First-principles data

## ordered Hf0.5Zr0.5O2 (Cmmm), substitutional Co on the Zr site (CoZr)
HSE06 hybrid DFT results
Co–O nearest-neighbour bond length for charge -2: 2.13 Å
Co dopant offset from the lattice site at q = -2: 0.00 Å

## monoclinic ZrO2, substitutional Co on the Zr site (CoZr)
DD-RSH-CAM results
Co–O nearest-neighbour bond length for charge -1: 1.87 Å
Co dopant offset from the lattice site at q = -1: 0.22 Å
Co–O nearest-neighbour bond length for charge -2: 2.07 Å
Co dopant offset from the lattice site at q = -2: 0.09 Å

## tetragonal SnO, Co in an interstitial position (Co_i)
DD-RSH-CAM results
Co–O nearest-neighbour bond length for charge +2: 1.97 Å
Co–O nearest-neighbour bond length for charge +1: 2.33 Å

## o-HfO2 (Pca21), Co in an interstitial position (Co_i)
HSE06 hybrid DFT results
remark: this charge state isn't settled
Co–O nearest-neighbour bond length for charge -1: 2.02 Å